We ran r²SCAN on Al on Ge's site next to N on Ge's site in diamond-cubic Ge [Fd-3m] (at the measured lattice, charge 0) and found that its average net Bader charge of 3 germanium atoms at a distance of 2.6 Å from the defect centre is 0.36 e, its average net Bader charge of 3 germanium atoms at a distance of 3.1 Å from the defect centre is -0.44 e, its average net Bader charge of 5 germanium atoms at a distance of 4.0 Å from the defect centre is -0.01 e, its average net Bader charge of 2 germanium atoms at a distance of 4.3 Å from the defect centre is -0.01 e and its average net Bader charge of 3 germanium atoms at a distance of 4.7 Å from the defect centre is -0.01 e.
We ran r²SCAN on Ga on Si's site next to interstitial C in diamond cubic Si [Fd-3m] (charge 0, C2v symmetry, local vibrational mode: the 2nd highest of 2, mainly a stretch of Ga-C) and found that its harmonic wavenumber is 672 1/cm, its harmonic frequency calculated in the 64-atom host supercell with one k-point is 661 1/cm and its vibrational frequency in the harmonic approximation with the defect's C labelled as ¹³C rather than ¹²C is 649 1/cm.
When gaseous AuMe(PF3)⁻ (doublet, anion of: methyl(trifluorophosphine)gold) is calculated with ωB97X-D3(BJ), the zero-point vibrational energy (ZPVE) is 1.180 eV.
We ran r²SCAN+rVV10 on Pca2_1 Hf$_{0.5}$Zr$_{0.5}$O$_2$:V with 12.5% V and 3.12% charge-compensating vacancies, both on the cation sublattice (fully relaxed, one Zr$_{14}$Hf$_{13}$V$_4$O$_{64}$ special quasirandom structure (SQS), single-domain, x_1 along the long axis and x_3 along P, with P referenced to fluorite) (remark: not checked against measurements; uncertain, as one strain is very soft) and found that its 33 component of the piezoelectric strain tensor d is 1.7 pm/V, its 31 component of the piezoelectric strain tensor d is -193.2 pm/V, its 32 component of the piezoelectric strain tensor d is -1.4 pm/V, its 15 component of the piezoelectric strain tensor d is -107.9 pm/V and its 24 component of the piezoelectric strain tensor d is 23.0 pm/V.
When gaseous CoCl2⁻ (anion of: cobalt dichloride) is calculated with ωB97M-V//ωB97X-D3(BJ), the ground state multiplicity M is 3.
When the reaction CH3CH* → CH3C* + H* on Ru(0001) is calculated with harmonic transition-state theory on optB88-vdW//rev-vdW-DF2 (remark: the same calculation in rev-vdW-DF2 missed its lab check on barriers), the log10 of the forward rate constant in s⁻¹ at 200 °C is 13.0, the log10 of the forward rate constant in s⁻¹ at 300 °C is 13.1, the log10 of the forward rate constant in s⁻¹ at 400 °C is 13.1 and the log10 of the site-normalized backward rate constant in s⁻¹ at unit coverages, 300 °C is 5.9.
When wurtzite AlN doped with 8.33% B on the cation sites ((0001) film, -3% epitaxial strain, one Al$_{44}$B$_4$N$_{48}$ SQS supercell, single-domain state) is calculated with r²SCAN (remark: not checked against measurements), the C$_{11}$ is 489 GPa, the C$_{12}$ is 192 GPa, the C$_{13}$ is 115 GPa, the C$_{33}$ is 468 GPa and the C$_{44}$ is 116 GPa.
When a C atom (in C4H12N, which has no bond to the surface; bonded to 2 H and 2 C; one of 2 alike) of reacted BuNH2 (turned into C4H12N (with H from the slab, with no bond to the surface)) on hydroxylated anatase TiO$_2$(001) slab with 4.7 terminally bound OH per nm² of surface (coverage = 0.78/nm2) is calculated with HSE06 ΔSCF on r²SCAN+rVV10 geometries (remark: the real surface's full reconstruction is left out; other products may be lower), the C 1s binding energy (referenced to the vacuum level of the adsorbate-free surface, calibrated to one measured line) is 290.68 eV.
When the reaction Hf(NMe2)4 → C8H23HfN4* + H* (by C-H scission; Hf(NMe2)4 = tetrakis(dimethylamido)hafnium) at a full inhibitor layer of acetic acid (bound by AcOH → C2H3O2* + ½ H2; 6.8 per nm²) on bare (0001) face of cobalt (1.47 nm² supercell) is calculated with r²SCAN+rVV10 (remark: the inhibitors move aside, over an unknown barrier), the C–H distance between the reacting atoms in the transition state is 1.72 Å, the H–Co distance between the reacting atoms in the transition state is 2.03 Å and the C–Co distance between the reacting atoms in the transition state is 3.07 Å.
When cubic ZrN (zirconium nitride) [Fm$\bar{3}$m] is calculated with PBEsol + non-self-consistent spin-orbit coupling on rescaled r²SCAN geometries (remark: not checked against measurements), the bulk ballistic conductance per unit area along [011] at 300 K is 1.14 ×10¹⁵ S/m².
When the product complex of the gas-phase ligand exchange Rh(acac)(cod) + Zn(C2H5)2 → Rh(C2H5)(cod) + Zn(C2H5)(acac) (singlet; acac: acetylacetonate, cod: 1,5-cyclooctadiene) is calculated with ωB97X-D3(BJ), the distance between the Rh and O atoms whose bond is broken in the reaction is 3.80 Å, the MBO of the Rh–O bond that breaks in the reaction is 0.03, the distance between the Zn and C atoms whose bond is broken in the reaction is 2.90 Å, the MBO of the Zn–C bond that breaks in the reaction is 0.14, the Rh–C distance (bond formed in the reaction) is 2.07 Å and the Rh-C Mayer bond order (bond formed by the reaction) is 0.85.
When orthorhombic LaNi$_5$P$_3$ (lanthanum nickel phosphide) [Cmcm] (r2SCAN-optimized geometry with lattice parameters a < c < b) is calculated with PBEsol + Boltzmann transport with a constant mean free path (remark: the same calculation in r2SCAN missed its lab check), the initial slope dρ_H/dB of the ordinary Hall resistivity for B ∥ a at 295 K (negative if electron-like) is 1.64 ×10⁻¹⁰ m³/C, the ordinary R$_H$ at 295 K (H ∥ b, low-field limit, negative if electron-like) is 0.191 ×10⁻¹⁰ m³/C, the weak-field ordinary Hall constant at 295 K for a c-axis field (positive if hole-like) is 3.15 ×10⁻¹⁰ m³/C and the direction-averaged initial slope dρ_H/dB of the ordinary Hall resistivity at 295 K (negative if electron-like) is 1.66 ×10⁻¹⁰ m³/C.
We ran r²SCAN+rVV10 on a surface O atom (bonded to 3 Mo, and to Si of the adsorbate; 0.3 Å above the adsorbate-free surface's top heavy atom; one of 2 alike) beside reacted SiH2I2 (split into SiH2 (on O) and 2 × I (on Mo)) on 0.5 ML O(3-fold hollow)/Mo(110)-(2×1) (coverage = 0.89/nm2) (remark: other products may be lower) and found that its O-Mo bond length (min) is 2.14 Å, its O-Mo bond length (max) is 2.36 Å and its O–Si bond length to the adsorbate is 1.67 Å.
We ran scalar-relativistic ωB97M-V on a neutral Lu atom interacting with a neutral Tl atom in vacuum (collision: head-on, energy: CM frame, electronic state: lowest found) (remark: not checked against measurements) and found that its turning-point distance for a collision energy of 300 eV is 1.014 Å, its turning-point distance for a collision energy of 1000 eV is 0.773 Å and its turning-point distance for a collision energy of 3000 eV is 0.585 Å.
We ran GGA-PBEsol on V$_\text{La}$-Sn$_\text{La}$ in A-La$_2$O$_3$ (in the lowest-lying minimum on its diffusion path) (remark: a rival form or path lies close; depends on the cell's size; not checked against measurements) and found that its defect relaxation volume in charge state -2 at E$_F$ = E$_{VBM}$ is 0.9 Å³ and its trace of the relaxation volume tensor for q = -2, E$_F$ at the CBM is 0.2 Å³.
We ran DLPNO-CCSD(T)/CBS//B3LYP-D4 plus ωB97M-V/SMD solvation on Ge–Si bond oxidation in GeH$_2$(SiH$_3$)-SiH$_3$ (SiGe model cluster) by aqueous HO$_2$⁻ (1 further explicit water, etchant at 1 mol/L, an alternative to the lowest path found, multistep oxidation) (remark: this method missed its lab check; rough, as a constrained structure stands in for a saddle; with so few waters the separated reactants lie too high, so the etchant seems too reactive; ωB97M-V's barriers for Ge and SiGe are far above those from measured etch rates) and found that its overall free-energy barrier ΔG‡ (25 °C, largest climb from the reactants or any earlier minimum) is 32.0 kJ/mol.
When the aqueous cleavage of the Si-N bond of Si(NH2)(OH)2-NHSiH3 (a cluster model of silicon nitride) by acid hydrolysis with H3O⁺ (3 further explicit waters, etchant at 1 mol/L, associative path) is calculated with ωB97M-V/C-PCM//B3LYP-D4 (remark: this method missed its lab check), the Gibbs energy change ΔG for forming the prereaction complex from the separated reactants at 25 °C is -20.2 kJ/mol, the activation free energy from the separated reactants to the first transition state (Si–O bond formation) at 25 °C is -4.5 kJ/mol, the relative free energy ΔG of the adduct IM1 at 25 °C (separated reactants taken as zero) is -11.0 kJ/mol, the Gibbs free energy change from the separated reactants to the second intermediate, an adduct, at 25 °C is 9.0 kJ/mol, the Gibbs free energy of TS3 (H transfer) relative to the separated reactants at 25 °C is 4.6 kJ/mol and the ΔG(separated reactants → adduct IM3) at 25 °C is -43.6 kJ/mol.
We ran PBEsol (partly with r²SCAN force constants) + T-matrix and Boltzmann transport on a Ge$_\text{Ga}$ center in rhombohedral ZnInGaO$_4$ (zinc indium gallium oxide) [R3m] (ordered approximant, net defect charge +1 e, 1×10²⁶ defects/m³, e-ph scattering omitted) (remark: the same calculation in r2SCAN missed its lab check on dopants that give free carriers; the real, disordered material conducts heat much less well) and found that its mean phonon-defect scattering rate τ⁻¹ at 0.5 THz from the mass perturbation V$_M$ alone is 1.1e-05 ns⁻¹, its mean phonon-defect scattering rate τ⁻¹ at 1 THz from the mass perturbation V$_M$ alone is 0.00017 ns⁻¹, its mean phonon-defect scattering rate τ⁻¹ at 1.5 THz from the mass perturbation V$_M$ alone is 0.00091 ns⁻¹, its mean phonon-defect scattering rate τ⁻¹ at 2 THz from the mass perturbation V$_M$ alone is 0.0028 ns⁻¹, its mean phonon-defect scattering rate τ⁻¹ at 3 THz from the mass perturbation V$_M$ alone is 0.0071 ns⁻¹ and its mean phonon-defect scattering rate τ⁻¹ at 4 THz from the mass perturbation V$_M$ alone is 0.059 ns⁻¹.
We ran r²SCAN on rock-salt Al$_{0.75}$Sc$_{0.25}$N with 12.5% Ge substitution and 4.17% compensating cation vacancies (both per cation site) (fully relaxed Al$_{28}$Sc$_{12}$Ge$_6$N$_{48}$ supercell, one special quasi-random structure) (remark: the same calculation in r2SCAN+rVV10 missed its lab check) and found that its energy above the wurtzite phase is 227.3 meV per formula unit.
When NO adsorbed on β-Si3N4(0001) with 6.0 F and 6.0 NH per nm² (coverage 0.67 per nm², intact) is calculated with r²SCAN+rVV10, the surface distortion energy is 0.01 eV, the ΔE$_{def}$ of the adsorbate is 0.00 eV, the ΔE$_{int}$ of the deformed adsorbate and slab is -0.22 eV, the non-local dispersion part of the adsorption energy is -0.10 eV, the adsorption ΔZPE is 0.02 eV and the maximum adsorbate vibrational wavenumber (harmonic approximation) is 1967 1/cm.
When an O vacancy near the interface of amorphous ZrO2 on amorphous SiO2 (0.3 Å into the amorphous ZrO2 from interface 1, total charge 0, reaction: the O vacancy + H2 → 2 H on its cations) is calculated with r²SCAN+rVV10 (remark: one path at one site in one model; the H2 is bound to the site; may include a change elsewhere in the stack; not checked against measurements), the energy of the transition state relative to the final state is 1.29 eV.
When the reaction O-H* + MoOF4 → O-MoOF3* + HF on amorphous Ta2O5 with 4.7 OH per nm² (1.27 nm² cell, gas at 10 Pa) is calculated with transition-state theory on r²SCAN+rVV10 (remark: this method missed its lab check on sticking probabilities; a lower path may exist; a proton moves first, over the path's highest saddle; includes a surface proton's move; one patch of a glass that a learned potential made; the slab has a lower form; with estimated vibrations), the log10 of the net rate per site in s⁻¹ at 150 °C, for this reaction in the absence of competing ones is 4.3, the log10 of the net rate per site in s⁻¹ at 250 °C, for this reaction in the absence of competing ones is 4.2, the log10 of the net rate per site in s⁻¹ at 350 °C, for this reaction in the absence of competing ones is 4.2 and the log10 of the net rate per site in s⁻¹ at 450 °C, for this reaction in the absence of competing ones is 4.2.
When gaseous Se(NMe2)2 (name: bis(dimethylamido)selenium) is calculated with r²SCAN-D4//ωB97X-D3(BJ) (remark: not checked against measurements), the ionization energy without geometry relaxation is 7.56 eV and the adiabatic ionization energy is 6.99 eV.
We ran LDA on rock salt AlN with Ca on 18.8% of the cation sites and compensating vacancies on 6.25% of the N sites (stress-free, one quasi-random Al39Ca9N45 cell) (remark: the same calculation in HSE06 missed its lab check) and found that its calculated band-gap energy (counting any defect levels) is 1.64 eV.
When Al replacing one Ni atom at a depth of 0.7 Å in Ni-terminated δ-Ni$_2$Si(100) (cell edges b₀ < a₀ < c₀, Al sits off the site in the optimized structure) is calculated with rev-vdW-DF2 (remark: this method missed its lab check on pure metals; reference state: a host atom moved far off its site), the segregation energy relative to the equivalent site 3.8 Å below the surface (negative if this site is favored) is -0.54 eV.
When an N atom (bonded to 3 Si at 1.70 to 1.79 Å; 3.4 Å from the defect's centre; 3.7 Å into the amorphous Si3N4 from the interface) at a Si dangling bond (backed by two N and one O) (charge 0; spin moment 1 μB; 0.7 Å into the amorphous Si3N4 from the interface) in a stack of SiO$_2$ film on Si$_3$N$_4$ is calculated with r²SCAN ΔSCF on HSE06 geometries (remark: atoms' shifts narrowly missed their lab check; one small model of the interface; the mean of any spin-split line), the ΔBE(N 1s) vs. the interior mean of defect-free amorphous Si$_3$N$_4$ is 0.30 eV.
We ran r²SCAN on a Ti$_\text{In}$ center in InN (indium nitride) and found that its Bader charge on Ti for defect charge state q = +1 is 2.06 e.
We ran B2GP-PLYP-D3(BJ)//ωB97X-D3(BJ) on the gas-phase dissociative ionization e⁻ + HfCl2(NH2)2 → HfCl2(NH2)⁺ + NH2 + 2 e⁻ (remark: not checked against measurements) and found that its thermodynamic threshold (T = 0 K) is 11.71 eV.
We ran r²SCAN on r²SCAN+rVV10 geometries on a surface Si atom (bonded to 4 O, and to O of the adsorbate; 1.5 Å below the adsorbate-free surface's top heavy atom) beside intact adsorbed EtOH on dehydrated a-SiO$_2$ (strained, exposed Si sites, 1.4 free OH nm⁻²) (coverage = 0.69/nm2) (remark: one small patch, and a learned potential made the glass; the surface is metastable, as it has a lower form) and found that its Bader charge on Si in the ground state is 3.23 e and its Q$_{Bader}$ of Si (final state, incl. core-hole charge) is 3.36 e.
When the elementary step P(CH$_3$)$_3$* + * → P(CH$_3$)$_2$* + CH$_3$* on Cu(111) is calculated with RPBE//rev-vdW-DF2, the E$_a$ from the adsorbed reactant is 1.84 eV and the transition-state energy relative to the gas-phase reactant is 1.35 eV.
When one additional O atom incorporated in an amorphous TaC matrix (mean over cells, at the highest saddle of the easiest endless path) is calculated with r²SCAN (remark: a learned potential made the glass), the distance from O to the nearest host atom is 1.93 Å and the coordination number of O is 2.7.
When the gas-phase dissociative ionization e⁻ + GeMe2(tBu) → GeMe(tBu) + CH3⁺ + 2 e⁻ is calculated with PBE0-D3(BJ)//ωB97X-D3(BJ) (remark: not checked against measurements), the thermodynamic threshold (T = 0 K) is 12.18 eV.